DFT results

We ran r²SCAN+rVV10 with HSE06 band edges on Al(001) on YF3(111) (β-YF3 structure) and found that its n-type Schottky barrier is 3.36 eV.

We ran r²SCAN+rVV10 with HSE06 band edges on an α-Ga (001)/tetragonal AlGaAs2 (100) [zincblende (110)] stack (remark: this method failed a lab check: a barrier's change between two metals on one substrate) and found that its n-type Schottky barrier is 1.14 eV and its p-type Schottky barrier is 0.610 eV.

When KMgF3 (110) covered by In (101) is calculated with r²SCAN+rVV10 with HSE06 band edges, the n-type Schottky barrier is 3.00 eV.

We ran r²SCAN+rVV10 with HSE06 band edges on a hexagonal LiPd (10-10)/monoclinic YTaO4 (010) stack (remark: this method failed a lab check: a barrier's change between two metals on one substrate) and found that its n-type Schottky barrier is 0.919 eV and its p-type Schottky barrier is 4.71 eV.

We ran r²SCAN+rVV10 with HSE06 band edges on P6222 NbSi2(0001) on R-3m CsICl2(01-12) (remark: this method failed a lab check: a barrier's change between two metals on one substrate) and found that its n-type Schottky barrier is 1.69 eV and its p-type Schottky barrier is 1.52 eV.

When CdTe (001) contacted by TiGe2 is calculated with r²SCAN with HSE06 band edges (remark: this method failed a lab check: a barrier's change between two contacts on one III–V crystal; this method failed a lab check: a barrier's change between two nitrides or other such compounds on Si or Ge), the n-type Schottky barrier is 0.323 eV and the p-type Schottky barrier is 0.920 eV.

We ran r²SCAN+rVV10 with HSE06 band edges on a tetragonal Ni3P (110)/monoclinic Zn2V2O7 (021) stack (remark: this method failed a lab check: a barrier's change between two metals on one substrate) and found that its n-type Schottky barrier is 0.314 eV and its p-type Schottky barrier is 3.14 eV.

When an orthorhombic Ir2Si (010)/cubic CsF (110) stack is calculated with r²SCAN+rVV10 with HSE06 band edges (remark: this method failed a lab check: a barrier's change between two metals on one substrate), the n-type Schottky barrier is 3.74 eV and the p-type Schottky barrier is 3.61 eV.

We ran r²SCAN+rVV10 with HSE06 band edges on TeO2 (101) covered by Pt (001) and found that its n-type Schottky barrier is 2.12 eV.

When P63/mmc TaS2(0001) on P21/c La2SiO5(010) is calculated with r²SCAN+rVV10 with HSE06 band edges (remark: this method failed a lab check: a barrier's change between two metals on one substrate), the n-type Schottky barrier is 4.61 eV and the p-type Schottky barrier is 1.63 eV.

We ran r²SCAN+rVV10 with HSE06 band edges on Li3PO4 (110) covered by Ag (111) and found that its n-type Schottky barrier is 4.82 eV.

We ran r²SCAN+rVV10 with HSE06 band edges on P4/mmm PdHg(111) on I-4 Cu2ZnGeTe4(001) (remark: this method failed a lab check: a barrier's change between two metals on one substrate) and found that its n-type Schottky barrier is 0.188 eV and its p-type Schottky barrier is 0.201 eV.

We ran r²SCAN+rVV10 with HSE06 band edges on an α-Ti3AlC2 (0001)/orthorhombic ZnGeN2 (120) stack, lattice match 2 (remark: this method failed a lab check: a barrier's change between two metals on one substrate) and found that its n-type Schottky barrier is 0.665 eV and its p-type Schottky barrier is 2.60 eV.

We ran r²SCAN+rVV10 with HSE06 band edges on Fm-3m Al(110) on I4/mmm Na3PaF8(110) (remark: this method failed a lab check: a barrier's change between two metals on one substrate) and found that its n-type Schottky barrier is 0.321 eV and its p-type Schottky barrier is 5.99 eV.

We ran r²SCAN+rVV10 with HSE06 band edges on a 1T-PtTe2 (0001)/hexagonal Mg3BN3 (10-10) stack (remark: this method failed a lab check: a barrier's change between two metals on one substrate) and found that its n-type Schottky barrier is 1.34 eV and its p-type Schottky barrier is 1.23 eV.

We ran r²SCAN+rVV10 with HSE06 band edges on a cubic Nb3Sn (111)/cubic HfO2 (111) stack (remark: this method failed a lab check: a barrier's change between two metals on one substrate) and found that its n-type Schottky barrier is 1.37 eV and its p-type Schottky barrier is 4.06 eV.